First-principles data

| Compound | Space group | Case | Theory | Remark | CBM effective mass [m₀] |
|---|---|---|---|---|---|
| AlGaIn2N4 | Imm2, orthorhombic | ε_biax = -1% in the (001) plane | PBEsol+D3 | - | 0.14 |
| γ-H2Mg | Pbcn, orthorhombic | -1.6% uniaxial deformation along [010] | hybrid DFT (HSE06) | - | 0.51 |
| Cl2Cs3ORb | Immm, orthorhombic | - | DFT (r2SCAN) | - | 0.46 |
| AuAgS4 | P2/c | - | SCAN | - | 0.33 |
| SrAg2Te2 | P-3m1 | - | DFT (PBEsol) | - | 0.09 |
| O4SiSn | P312, trigonal | ε_biax = +3% in the (0001) plane | SCAN+rVV10 | - | 0.63 |
| CH8N4O4Te | P-1, triclinic | ε_biax = -1% in the (100) plane | rVV10 | doubtful: the cell isn't fully relaxed | 1.01 |
| SiTe2 | I4/mcm, tetragonal | - | PBEsol+D3(BJ)+SOC | doubtful: the gap is so narrow that the bands may be inverted | 0.44 |
| C12H30I4N2 | C2/m, monoclinic | at a pressure of 6 GPa | hybrid DFT (HSE06) | - | 1.28 |
| CO2-III | Cmce, orthorhombic | at a pressure of 2 GPa | rev-vdW-DF2 | - | 0.77 |
| CdB2O4 | I4/m | on the lattice of MgB2O4 | PBEsol+D3(BJ) | - | 0.57 |
| GeLi2S4Sn | Cm, monoclinic | ε_biax = -1% in the (100) plane | DFT (r2SCAN) | doubtful | 0.50 |
| HgMg2Te4Zn | Pm, monoclinic | - | AK13 | - | 0.17 |
| CH7P7O4 | Pc, monoclinic | at a pressure of 1.5 GPa | rVV10 | doubtful | 2.45 |
| Ag2S2SnTe | Imm2, orthorhombic | - | DFT (r2SCAN) | - | 0.09 |
| GeMn2Se4 | I-42m, tetragonal | -0.8% uniaxial deformation along [001] | DFT (r2SCAN) | doubtful: it relaxed to a cell whose proportions differ from the given one's by over 8% | 0.90 |
| C4H5BrClN3 | P-1, triclinic | ε_biax = +3% in the (001) plane | HISS | - | 3.03 |
| C10H4O2Se4 | P-1, triclinic | same cell size and shape as C10H4O2S4 | HSE06+D3 | - | 2.10 |
| ClCsF2 | P6_3/mmc, hexagonal | - | DFT (PBEsol) | - | 1.42 |
| Mg2O4Si | C2/m, monoclinic | - | mTASK | - | 0.40 |
| SnPtSSe3 | Cm | - | rev-vdW-DF2 | - | 0.41 |
| otavite (CCdO3) | - | - | DFT (r2SCAN) | - | 0.54 |
| NaSbSeTe | R3m, rhombohedral | - | DFT (r2SCAN) | - | 0.17 |
| MgPo4Zn3 | P-43m, cubic | - | HISS | - | 0.06 |